LiCa2Mg2B3N6 [Fmmm] was studied in PET-OMat-S (machine-learned potential), where its cell volume per atom equals 12 Å^3/atom.

Within PBEsol, a (001)-oriented tetragonal WSi2 surface (film thickness 7.8 Å) is found to have an avg. NN distance rNN of 2.552 Å, a slab thickness between the outermost nuclei of 6.367 Å and a closest atom–atom distance of 2.550 Å.

NbSSe [P-3m1] was studied in PBE+D3(BJ), where its formation energy per atom equals -1.0 eV atom⁻¹.

spinel GeFe2O4 was studied in PW91 (remark: doubtful: it includes the strain energy of another functional's geometry), where its formation energy per atom equals -1.4 eV atom⁻¹.